Computed values

a free-standing (001) film of 6 cation layers cut from polar orthorhombic (Pca21) ZrO2 (polar axis c, 1×2 cell, with 2 × (OH⁻ added on the positive face and H⁺ added on the negative face), doped with 2 Nd for Zr and 1 O vacancy per 53 Å² cell, dopants in the outermost cation layer at the polarization's negative face) was studied in r²SCAN+rVV10 (remark: this method missed its lab check; includes a rearrangement of a face with the dopants in the middle), where its segregation energy from the film's middle (negative if favorable) equals -0.546 eV per Nd.
Rh on Al's site in alpha-Al2O3 (space group R-3c) (charge -2, spin 1, about C3 symmetry, nucleus: O with 3 Al at 1.76 to 1.88 Å and 1 Rh at 2.13 Å, 2.13 Å from the atom with the most spin, mean of 3 alike) was studied in DFT-HSE06, where its isotropic ¹⁷O hyperfine coupling a equals -23.4 MHz, its axial ¹⁷O hyperfine coupling b (A∥ = a + 2b) equals -4.83 MHz, its quadrupole coupling eQVzz/h of ¹⁷O equals 2.03 MHz, its field-gradient asymmetry η equals 0.69, its net spin on the atom (in its Voronoi cell) equals 0.053 electrons and its net s spin on the atom (in its PAW sphere) equals 0.005 electrons.
An O atom (bonded to 1 In and 3 Zn; 2.93 Å from the defect) at an O vacancy (charge +2; the missing O was bonded to 1 In and 3 Zn; nearest metals Zn at 2.1 Å, Zn at 2.1 Å, In at 2.5 Å, Zn at 2.8 Å and In at 3.3 Å) in indium zinc oxide (amorphous, 1 In per 3 Zn) was studied in HSE06 on r²SCAN geometries (remark: such values missed their lab check; a learned potential made the glass), where its quadrupole coupling C_Q of ¹⁷O equals -2.92 MHz.
the reaction Ru(C2H5)Cp(CO)2* → Ru(C2H5)(CO)2* + (Cp)* on Ru(10-15) precovered with 8.9 O per nm² (surface cell area 1.69 nm²) was studied in harmonic transition-state theory on rev-vdW-DF2 (remark: this method missed its lab check on clean surfaces' barriers; the layer has a lower arrangement that the search missed; the layer rearranges into a higher form than its reference, and a lower one may exist; the search may have missed a lower arrangement of the layer; DFT didn't follow the whole path; may be too fast, as any rise to the separated fragments isn't counted), where its log10 of the reaction probability per collision from the gas (300 °C, if the layer doesn't block it) equals -4.8.
Within transition-state theory on RPBE, a tungsten adatom on aluminum (111) (remark: the same calculation in r2SCAN+rVV10 missed its lab check on barriers; functionals disagree on its spin; the prefactor is assumed, and may be tenfold off) is found to have a rate per path of hopping in the easiest direction (25 °C) of 1.4e+09 s⁻¹, a rate per path of hopping in the easiest direction (100 °C) of 9.7e+09 s⁻¹, a rate per path of hopping in the easiest direction (250 °C) of 9.3e+10 s⁻¹ and a rate per path of hopping in the easiest direction (400 °C) of 3.4e+11 s⁻¹.
Within ωB97M-V//ωB97X-D3(BJ), the gas-phase abstraction Ta(CH3)3Cl2 + O → Ta(CH2)(CH3)2Cl2 + OH is found to have a Eckart tunneling factor at the highest transition state (100 °C) of 1, a Eckart tunneling factor at the highest transition state (200 °C) of 1, a Eckart tunneling factor at the highest transition state (300 °C) of 1 and a Eckart tunneling factor at the highest transition state (400 °C) of 1.
Within DFT-HSE06, defect complex of Fe_Ga and H near the interface of amorphous HfO2 on amorphous InGaZnO4 (in the amorphous InGaZnO4, 2.9 Å away from interface 1) (remark: one site in one model; not checked against measurements) is found to have a binding energy (positive if bound) relative to a free H atom (charge +1 before and after) of 4.42 eV, a binding energy (positive if bound) relative to a free H atom (charge 0 before and after) of 2.83 eV, a binding energy (positive if bound) relative to a free H atom (Fermi level at the VBM of amorphous InGaZnO4) of 5.17 eV, a binding energy (positive if bound) relative to a free H atom (Fermi level at mid-gap of amorphous InGaZnO4) of 4.39 eV and a binding energy (positive if bound) relative to a free H atom (Fermi level at the CBM of amorphous InGaZnO4) of 3.08 eV.
The recoil ejection of F from the surface of initially clean m-HfO2(-111) carrying 1.5 added HF per nm² (F knocked outward at 0° to the surface normal, starting 0.07 Å below the highest atom, 1 F-Hf bond to the substrate, 1.31 nm² supercell at 0 K) was studied in PBEsol on r²SCAN geometries (remark: not checked against measurements), where its frozen-atom removal energy (to take neutral F far away with every atom frozen) equals 7.51 eV.
Li on Al's site next to Mg on Al's site in wurtzite AlN (space group P63mc) (charge 0, spin 3/2, about Cs symmetry, nucleus: Al with 4 N at 1.87 to 1.89 Å, 3.74 Å from the atom with the most spin, mean of 2 alike) was studied in DD-PBE0 on HSE06 geometries, where its quadrupole coupling eQVzz/h of ²⁷Al equals 4.04 MHz and its net spin on the atom (in its Voronoi cell) equals -0.002 electrons.
Co on Pt's site at the 1/2⟨110⟩ 60° dislocation in platinum (space group Fm-3m) (1/2⟨110⟩(111) slip system, dislocation line along ⟨110⟩, one defect every 8.3 Å along the dislocation) was studied in DFT-PBEsol (remark: the same calculation in r2SCAN missed its lab check in other metals), where its binding energy to the dislocation (positive if they attract) equals 0.05 eV.
Ga on Si's site next to Te on Si's site in diamond cubic Si (space group Fd-3m) (charge 0, spin 1/2, about C3v symmetry, nucleus: Te with 3 Si at 2.61 to 2.62 Å and 1 Ga at 2.72 Å, part of the defect, 2.61 Å from the atom with the most spin) was studied in r²SCAN on HSE06 geometries (remark: the cell is far too small for this state; sensitive to the k-mesh; the isotropic part lacks core polarization; in a test radical the isotropic part was over 25% off the all-electron value), where its isotropic ¹²⁵Te hyperfine coupling a equals -2168 MHz and its axial ¹²⁵Te hyperfine coupling b (A∥ = a + 2b) equals -31.7 MHz.
an isolated Ag atom on a MoS2 monolayer under 1.5% in-plane biaxial tensile strain was studied in transition-state theory on r²SCAN+rVV10 (remark: this method missed its lab check on barriers; only a scale, as the barrier is under 3 kT), where its rate per path of hopping in the easiest direction (25 °C) equals 5.2e+10 s⁻¹, its rate per path of hopping in the easiest direction (100 °C) equals 9.2e+10 s⁻¹, its rate per path of hopping in the easiest direction (250 °C) equals 1.8e+11 s⁻¹ and its rate per path of hopping in the easiest direction (400 °C) equals 2.5e+11 s⁻¹.
Pd on Si's site in ZrSiO4 (space group I41/amd) was studied in DFT-r2SCAN (remark: the spin is unsure), where its unpaired electrons (charge -4) equals 0.0, its local moment on the Pd atom (charge +1, in its PAW sphere) equals 0.39 μB, its local moment on the Pd atom (charge -1, in its PAW sphere) equals 0.56 μB and its local moment on the Pd atom (charge -3, in its PAW sphere) equals 0.68 μB.
Iridium on the lead site (Ir_Pb) in PZT 50/50 (space group R3m) (Wyckoff 3a site, 9-fold coordinated by O, mean neighbour distance 2.77 Å) was studied in DD-RSH-CAM (remark: a lower state may be missing; spin-orbit coupling matters here, and is left out; less sure for a partly filled d or f shell), where its transition level above valence band (0/-1) equals 2.20 eV and its transition level below conduction band (0/-1) equals 2.22 eV.
Within HSE06 on r²SCAN geometries, an O atom (bonded to 2 In, 1 Ga and 1 Zn; 3.23 Å from the defect) at an O vacancy with one H 3.2 Å away (charge -1; as H on metal; the missing O was bonded to 1 In, 1 Ga and 2 Zn; the metals nearest to the vacant site are Ga at 1.5 Å, In at 1.9 Å, Zn at 2.2 Å, In at 3.0 Å and In at 3.6 Å) in amorphous 2:1:2 indium-gallium-zinc oxide (remark: such values missed their lab check; a learned potential made the glass; metals trap two of the electrons, and in HSE06 such forms are almost never as stable as charge +1) is found to have a quadrupole coupling C_Q of ¹⁷O of 3.36 MHz.
Within r²SCAN+rVV10, the reaction C=C + HCl → C(Cl)-CH of one molecule with one C=C bond in a-C:H network whose H atomic fraction is 36% (represented by C96H54) (at one 1.32 Å bond picked as typical, with the attacked C bonded to 3 C, and the double bond's other C to 1 H and 2 C at angles of 117° and 122° to the bond, at the transition state) (remark: the glass is a bond-switching model) is found to have a Bader charge of the attacked C of 0.07 e, a Bader charge of the double bond's other C of -0.12 e, a Bader charge of the molecule's Cl of -0.69 e and a Bader charge of the transferred H of 0.20 e.
V_O near the interfaces of SiO2 on the two polar faces of 4H-SiC (1.2 Å into the amorphous SiO2 from interface 2, the C face, (000-1), of 4H-SiC against SiO2, total charge 0, reaction: Si-Si + H2O → Si-OH + H-Si) was studied in DFT-HSE06 (remark: one path at one site in one model; the top is that of the reactants' approach, before the bond breaks; the bond breaks after this top; not checked against measurements), where its energy of the transition state relative to the neutral site alone and H2O in the gas equals -0.25 eV.
Within B2GP-PLYP-D3(BJ)//ωB97X-D3(BJ), the gas-phase dissociative electron attachment e⁻ + WCl5(OSiMe3) → WCl5 + OSiMe3⁻ (remark: not checked against measurements) is found to have a thermochemical threshold energy at 0 K of 0.95 eV.
Within PBEsol on r²SCAN+rVV10 geometries, a substrate-free Hf0.5Zr0.5O2 film with a thickness of 6 cation layers, cut parallel to the (100) plane of the polar Pca21 crystal (polar axis ∥ c, Hf–Zr alternating planes, 1×2 cell, bare, 1 Ca on Hf and 1 V_O per 51 Å² cell, dopants one cation layer beneath the surface at the lower-vacuum-level face (as found before doping)) (remark: the same calculation in r2SCAN+rVV10 missed its lab check; includes a move of the O vacancy to the surface; the doped film is only metastable with the dopants in the middle; includes a rearrangement of a face with the dopants in the middle) is found to have a segregation energy from the film's middle (negative if favorable) of -0.642 eV per Ca.
Within RPBE ΔSCF on r²SCAN+rVV10 geometries, a Cl atom (in Cl3Nb; bonded to Nb, and to Ni of the surface) of reacted NbCl5 (split into Cl3Nb (on Ni and Si), Cl (on Si) and Cl (on Ni and Si)) on NiSi(010) (clean surface, Pnma indexing, b = shortest axis) (adsorbed at a surface density of 0.89 × 10¹⁴ per cm²) (remark: not checked against measurements; the thin slab distorts; the surface is metastable, as it has a lower form; other products may be lower) is found to have a core-level Cl 2p3/2 binding-energy shift (relative to Cl bonded to Nb in gaseous NbCl5, a mean over 5 such atoms, after adding the adsorbate-free surface's work function) of -2.87 eV.
perovskite CaTiO3 with 1 Mg and 1 W both substituting for Ti per 8 formula units (most favorable arrangement found, cell and ions relaxed, space group P1, referred to pseudo-cubic axes a ≤ b ≤ c) was studied in DFT (LDA) (remark: not checked against measurements; the cell is polar, so this may be a frozen ferroelectric's response; includes local shifts around the defects), where its ionic polarization from formal charges equals 2.6 μC/cm².
Within RPBE, Zr diffusion along the Σ13 (320)[001] symmetric tilt grain boundary in fcc Cu (remark: the same calculation in r2SCAN missed its lab check) is found to have an energy of the substitutional Zr above the most stable state of Zr there of 0.00 eV, an energy of the pair of substitutional Zr and a vacancy on Cu sites above the most stable state of Zr there of 0.02 eV and an energy of the Zr interstitial or interstitialcy above the most stable state of Zr there of 0.06 eV.
O substitution for N at the (10-12) TB in WC-type TaN (site of lowest segregation energy, one solute atom per 0.69 nm²) was studied in DFT-r2SCAN, where its shortest O-Ta distance from the solute equals 2.17 Å, its shortest O-N distance from the solute equals 2.80 Å, its Bader charge of the O solute equals -1.32 e and its Voronoi volume of the O solute equals 12.0 Å³.
Within DFT-HSE06, Ag on Hf's site in HfZrO4 (space group Pc) (net spin 0 μB at charge -1 and 1 μB at charge -2) is found to have a mass-weighted displacement ΔQ between the charge states (-1/-2) of 1.97 amu^½ Å and a largest displacement of an atom between the charge states (-1/-2) of 0.15 Å.
Within rev-vdW-DF2, the band of the N-H stretch of hydrogen-bonded NH bonded to C and Si (one mode per cell) at the reacting site before the step O-H* + O-SiH2(NHtBu)* → (O)2SiH2* + tBuNH2 (earlier: SiH2(NHtBu)2 binds at O-H and loses NHtBu as tBuNH2) on a-InGaZnO4 (6.9 OH/nm²) (cell area 1.2 nm²) (remark: such values missed their lab check in r2SCAN+rVV10; one small patch, and a learned potential made the glass) is found to have a harmonic wavenumber of 3213 cm-1.
Within DFT-r2SCAN, Cu substituting for Co at the B20 CoSi(001)/O-terminated α-quartz SiO2(0001) coincidence interface (solute substitution for Co at a distance of 1.4 Å from the interface plane, one solute per 1.54 nm², 8:7 surface-cell coincidence, 0° rotation, strain on SiO2 2.9% and 1.8%) (remark: not checked against measurements; an idealized interface, with no sites tried inside the SiO2; the partner has distorted; r2SCAN probably overstates its magnetism; the host has moments that may be an artifact; the interface was relaxed in a higher electronic state) is found to have a segregation energy from a substitutional site in bulk CoSi (negative if bound) of -1.13 eV.
Within CCSD(T)//ωB97X-D3(BJ), the gas-phase dissociative ionization e⁻ + InCpCl2 → InCl2 + Cp⁺ + 2 e⁻ (remark: not checked against measurements) is found to have a thermochemical threshold energy at 0 K of 10.67 eV.
Within DFT-r2SCAN, P trapped at a vacancy of Al in NbAl3 (space group I4/mmm) (the lowest of the inequivalent Al sites, P next to 8 Al and 4 Nb) (remark: rough, from a coarse k-mesh) is found to have a relaxation volume of -4.4 Å³.
Hf on Si's site next to interstitial Cu in alpha-quartz SiO2 (space group P3221) (in its lowest form at each charge) was studied in DFT-HSE06 (remark: not checked against measurements), where its change in formation energy at a hydrostatic volume change of -1.5% (charge +1, Fermi level at the valence band top) equals 88 meV, its change in formation energy at a hydrostatic volume change of +1.5% (charge +1, Fermi level at the valence band top) equals -78 meV, its change in formation energy at -2% biaxial strain in the (001) plane (charge +1, Fermi level at the valence band top) equals 250 meV, its change in formation energy at +2% biaxial strain in the (001) plane (charge +1, Fermi level at the valence band top) equals -188 meV, its change in formation energy at -1% strain under uniaxial stress along [100] in the most favourable orientation (charge +1, Fermi level at the valence band top) equals -1 meV and its change in formation energy at +1% strain under uniaxial stress along [100] in the most favourable orientation (charge +1, Fermi level at the valence band top) equals -73 meV.
Ag at the Σ3(110) twist GB in bcc Mo (substitutional at Mo site, 1.19 solute atoms/nm²) was studied in DFT-r2SCAN, where its shortest Ag-Mo distance equals 2.71 Å, its Bader charge of the Ag solute equals -0.63 e and its expansion normal to the boundary, relative to the clean one equals 0.00 Å.
Within DFT-PBEsol, V_In-mediated Zr_In diffusion in indium phosphide (path: the lowest for long-range travel, charge -2) (remark: the same calculation in r2SCAN missed its lab check) is found to have a migration volume (positive if pressure raises the barrier) of 2.8 Å³, a slope of the migration barrier with tensile biaxial strain in the (001) plane (minimum over orientations) of -50 meV/%, a slope of the migration barrier with tensile biaxial strain in the (001) plane (maximum over orientations) of 47 meV/%, a slope of the migration barrier with tensile strain under uniaxial stress along [110] (minimum over orientations) of -31 meV/% and a slope of the migration barrier with tensile strain under uniaxial stress along [110] (maximum over orientations) of 44 meV/%.
Within RPBE//r²SCAN+rVV10, the reaction O(g) → O(surface) on initially bare Ir(111), after adsorbing 15.7 O per nm² (0.76 nm² cell) (remark: r2SCAN+rVV10 missed its lab check; a rebuilt layer, which a real surface needn't reach) is found to have a mean reaction energy (from zero up to this coverage) of -3.67 eV.